| compound | space group | case | theory | long-wavelength refractive index (IPA + SOC) | zero-frequency IPA birefringence including spin–orbit interaction |
|---|---|---|---|---|---|
| Ga4As3P | P-43m | gap: own, wavelength: 589, thickness: 500 | PBE with spin-orbit coupling, by independent particles and with the shift to r2SCAN's gap, at long wavelengths | 3.41 | 0.000 |